First-principles data

amorphous InGaZnO4 with a low mass density of 5.24 g cm⁻³, Ga atom (neighbours O at 1.81, 1.83, 1.85 and 1.88 Å; nearest metal Ga at 3.15 Å; 4.76 Å from the defect) at an O vacancy holding one H (charge 0; as H on metal; the missing O was bonded to 2 Ga and 1 Zn; nearest metals Zn at 1.6 Å, Ga at 1.9 Å, Ga at 2.7 Å, Zn at 2.8 Å and Zn at 3.6 Å); HSE06 on r²SCAN geometries (remark: a learned potential made the glass; this form is never the stable one in HSE06); s contribution to the local spin moment in the PAW sphere 0.003 electrons; np↑ − np↓ within the atomic PAW sphere 0.003 electrons; d component of the site-projected spin magnetisation (PAW sphere) 0.002 electrons
amorphous Ga-Zn-O with Ga:Zn = 2:1, O atom (neighbours Ga at 1.86 Å (which has 4 O), Ga at 1.90 Å (4 O), Ga at 1.92 Å (2 O); 2.77 Å from the defect) at an O vacancy holding one H (charge 0; as H on metal; the missing O was bonded to 2 Ga and 1 Zn; nearest metals Zn at 1.7 Å, Ga at 2.1 Å, Ga at 2.5 Å, Ga at 3.0 Å and Ga at 3.2 Å); DFT-r2SCAN (remark: a learned potential made the glass; it may ionize in a larger cell; this form is never the stable one in HSE06); s contribution to the local spin moment in the PAW sphere 0.007 electrons; np↑ − np↓ within the atomic PAW sphere 0.041 electrons